Computed values

r2SCAN predicts that the 11 O atoms (those within 4 Å of the defect) at interstitial H (charge -1; as H on metal; nearest metals Zn at 1.6 Å, Zn at 1.8 Å, Zn at 2.9 Å, In at 2.9 Å and In at 3.1 Å) in amorphous InZnO_x (In/Zn = 2/1) (remark: not checked against measurements; a learned potential made the glass; usually not the lowest form at this charge; without the cell's charged background, about 0.2 eV higher per unit of positive charge) has a mean initial-state O 1s binding-energy shift (relative to the same atoms without the defect) of -0.05 eV.